DFT results

crystal  space group  method  hole effective mass (harmonic mean over directions) [m₀]
IPZn₂  P3m1  PBE+D3(BJ)  0.248